DFT results

1. Hf2Si2O5N2 with an amorphous structure, reaction Hf-O + H2 → Hf-H + H-O of one molecule with one Hf-O bond, one representative reaction site, r(Hf–O) = 2.33 Å, first shell of attacked Hf: 5 O + 2 N, of leaving O: 1 Si + 2 Hf, at 87° and 108° from the O–Hf bond: PBE0-D3(BJ) on r²SCAN+rVV10 geometries (remark: a learned potential made the glass) computed Γ-point band gap of the cell before the molecule is introduced 4.96 eV, computed Γ–Γ gap of the periodic cell at the reactant-complex geometry 5.17 eV
2. Si30C10O55H30 model of organosilicate glass (SiCOH) with a methyl-to-silicon ratio of 1:3, reaction Si-CH3 + H2S → Si-SH + CH4 of one molecule with one Si-CH3 bond, for one 1.84 Å Si–C bond selected for low product energy, attacked Si coordinated by 3 O and 1 C, leaving C by 3 H and 1 Si, at 110°, 111° and 112° to the breaking bond: PBE0-D3(BJ) on r²SCAN+rVV10 geometries (remark: the glass is a bond-switching model) computed Γ-point band gap of the cell before the molecule is introduced 8.08 eV, computed Γ–Γ gap of the periodic cell at the reactant-complex geometry 6.43 eV, computed E_g (Γ point, TS) 6.02 eV, computed cell bandgap at the Γ point after the reaction 6.90 eV
3. amorphous SiOCN with 11% H (modelled as Si40O40N18C10H14), reaction Si-N + CH3OH → Si-OCH3 + H-N of one molecule with one Si-N bond, at one 1.74 Å bond picked for a low transition state, with the attacked Si bonded to 1 O and 3 N, and the leaving N to 3 Si at angles of 110° and 115° to the bond: PBE0-D3(BJ) on r²SCAN+rVV10 geometries (remark: the glass is a bond-switching model; the attacked bond doesn't fully break) computed E_g (Γ point, TS) 6.04 eV, computed cell bandgap at the Γ point after the reaction 5.96 eV
4. amorphous Si:H at 10 at.% H concentration (cell composition H12Si108), reaction Si-Si + HBr → Si-Br + H-Si of one molecule with one Si-Si bond, one typical site, d(Si–Si) = 2.31 Å, attacked Si bound to 4 Si, leaving Si to 4 Si, ∠(attacked–leaving–neighbor) = 100°, 103°, 109°: r²SCAN+rVV10 (remark: a learned potential made the glass) computed Γ-point band gap of the cell before the molecule is introduced 1.25 eV
5. HfAl2O5 with an amorphous structure, reaction Hf-O + H2 → Hf-H + H-O of one molecule with one Hf-O bond, local geometry of one site selected for a low transition state: Hf–O 1.93 Å, Hf–O–Hf 150°, 7 O nearest neighbours at the attacked Hf, 2 Hf at the leaving O: PBE0-D3(BJ) on r²SCAN+rVV10 geometries (remark: a learned potential made the glass; the attacked bond doesn't fully break) computed E_g (Γ point, TS) 5.92 eV, computed cell bandgap at the Γ point after the reaction 5.40 eV
6. fluorinated silica glass (SiOF) at 7 at.% F (simulated as Si36F8O68), reaction Si-O + H2S → Si-SH + H-O of one molecule with one Si-O bond, at one 1.59 Å bond picked as typical, with the attacked Si bonded to 1 F and 3 O, and the leaving O to 2 Si at an angle of 153° to the bond: PBE0-D3(BJ) on r²SCAN+rVV10 geometries (remark: the glass is a bond-switching model) computed Γ-point band gap of the cell before the molecule is introduced 8.41 eV, computed Γ–Γ gap of the periodic cell at the reactant-complex geometry 6.16 eV
7. InGaZnO4 with an amorphous structure, reaction Zn-O + H2 → Zn-H + H-O of one molecule with one Zn-O bond, one typical scissile bond of 2.06 Å, first coordination shell of the attacked Zn: 5 O, of the leaving O: 2 Zn, 2 In at 84°, 115° and 138° from the bond: PBE0-D3(BJ) on r²SCAN+rVV10 geometries (remark: a learned potential made the glass; reducing the cations instead may be far more favourable) computed E_g (Γ point, TS) 2.89 eV, computed cell bandgap at the Γ point after the reaction 3.35 eV